Computed values

Task: estimate the r2SCAN+rVV10//rev-vdW-DF2 result for Ta(CH3O)4N* → Ta(CH3O)3N* + CH3O* on the N-terminated ε-TaN(10-11) surface (remark: the same calculation in rev-vdW-DF2 missed its lab check).
Answer: E_a from the adsorbed reactant 0.24 eV

Task: estimate the RPBE//rev-vdW-DF2 result for the formation of CHOH* and O* from HCOOH* on the Rh(111) slab with EtCp preadsorbed at a surface density of 1.9 nm⁻² (surface cell area 1.57 nm²) (remark: the reactant is unbound in this method, so this means little).
Answer: E_a from the adsorbed reactant 0.73 eV

Task: estimate the RPBE//rev-vdW-DF2 result for the reaction Hf(N(CH3)2)2(NH2)(Cp)* → Hf(HN(CH3)2)(N(CH3)2)Cp(NH)* on Hf/N-terminated HfN(100) (remark: a much lower path may exist).
Answer: E_a from the adsorbed reactant 1.58 eV

Task: estimate the rev-vdW-DF2 result for the surface reaction CH3C(O)2CHC(C)O_ads → CH3C(O)2CHCO_ads + C_ads over Ir(100) (remark: this method missed its lab check).
Answer: E_a from the adsorbed reactant 1.04 eV

Q: What does RPBE//rev-vdW-DF2 give for MoOBr(ads) → MoBr(ads) + O(ads) on Mo3Si(110) (Si termination, Si precoverage 17.7 nm⁻²) (surface cell area 1.35 nm²) (remark: the surface itself rearranges; the saddle has no imaginary mode on a rigid slab; the search may have missed a lower arrangement of the layer)?
A: The E_a from the adsorbed reactant is 0.66 eV.

Q: What does RPBE//rev-vdW-DF2 give for the reaction Ti(C6H6)2* → Ti(C6H6)* + C6H6* on Si/Ti-terminated Ti5Si3(0001)?
A: The E_a from the adsorbed reactant is 0.77 eV and the E_TS relative to the gas-phase reactant is 0.27 eV.

Task: estimate the optB88-vdW//rev-vdW-DF2 result for H loss from adsorbed SiH4 to give SiH3* and H* on the Ni/Si termination of NiSi(111) after preadsorption of 1.7 CH2CHCH2/nm² (surface cell area 1.16 nm²) (remark: the same calculation in rev-vdW-DF2 missed its lab check on clean surfaces' barriers; it may split as it lands).
Answer: E_a from the adsorbed reactant 0.16 eV

Q: What does RPBE//rev-vdW-DF2 give for Si2Cl6* → 2 SiCl3* on Si-terminated C54 TiSi2(111) with 3.7 N(CH3)2/nm² preadsorbed (surface cell area 1.36 nm²) (remark: only an estimate, as no saddle converged; the reactant is unbound in this method, so this means little)?
A: The E_a from the adsorbed reactant is 2.36 eV.

Q: What does rev-vdW-DF2 give for the reaction AlH2(acac)* → AlH(acac)* + H* on Al/Ru-terminated RuAl(110) (acac: acetylacetonate) (remark: this method missed its lab check; the top lies below the separated reactants or products)?
A: The E_a from the adsorbed reactant is 0.05 eV and the E_TS relative to the gas-phase reactant is -3.72 eV.

Q: What does optB88-vdW//rev-vdW-DF2 give for the reaction CH3OH* → CH3O* + H* on Ru(0001) precovered with 1.3 hfac per nm² (1.59 nm² cell, hfac: hexafluoroacetylacetonate) (remark: the same calculation in rev-vdW-DF2 missed its lab check on clean surfaces' barriers; the barrier may be too high, as the path starts above the reactants' lowest state)?
A: The E_a from the adsorbed reactant is 1.17 eV and the activation energy of the reverse reaction from the separately adsorbed products is 1.58 eV.

Q: What does RPBE//rev-vdW-DF2 give for Si2Cl6* splitting into 2 SiCl3* on Si-terminated TaSi2(10-12) precovered with 11.8 Si per nm² (surface cell area 1.53 nm²) (remark: the reactant is unbound in this method, so this means little)?
A: The E_a from the adsorbed reactant is 2.35 eV.

Q: What does RPBE//rev-vdW-DF2 give for the reaction Ti(CH3)Cl3* → Ti(CH2)Cl3* + H* on Al-terminated Al3Ti(110) precovered with 10.0 Cl per nm² (1.4 nm² cell) (remark: the surface itself rearranges; an adsorbed state may be short-lived; the layer has a lower arrangement that the search missed; the layer rearranges into a higher form than its reference, and a lower one may exist; may include a further rebuilding of the surface; a lower path may have been missed; the reactant is unbound in this method, so this means little)?
A: The E_a from the adsorbed reactant is 2.96 eV.

Q: What does RPBE//rev-vdW-DF2 give for the elementary step CH3NCH2* + * → CH3NCH* + H* on Mo5Si3(110) with Si termination (remark: the barrier may be too low, as DFT didn't follow the whole path)?
A: The E_a from the adsorbed reactant is 1.13 eV and the E_TS relative to the gas-phase reactant is -0.06 eV.

Q: What does optB88-vdW//rev-vdW-DF2 give for Zr–Br bond cleavage in ZrBr* on Al-terminated D0₂₃-ZrAl3(110) (remark: the same calculation in rev-vdW-DF2 missed its lab check)?
A: The E_a from the adsorbed reactant is 1.13 eV.

Q: What does RPBE//rev-vdW-DF2 give for the reaction SiHCl3* → SiHCl2* + Cl* on Si-terminated tetragonal MoSi2(112) precovered with 14.5 F per nm² (1.24 nm² cell) (remark: the surface itself rearranges; the layer has a lower arrangement that the search missed; the layer rearranges into a higher form than its reference, and a lower one may exist; may include a further rebuilding of the surface; the reactant is unbound in this method, so this means little)?
A: The E_a from the adsorbed reactant is 4.15 eV.

Task: estimate the optB88-vdW//rev-vdW-DF2 result for the reaction MoH2(EtCp)2* → MoH(EtCp)2* + H* on Mo(110) precovered with 9.1 H per nm² (1.75 nm² cell) (remark: the same calculation in rev-vdW-DF2 missed its lab check on clean surfaces' barriers; an adsorbate's ring lies on the surface, and has nearly left its metal).
Answer: E_a from the adsorbed reactant 0.28 eV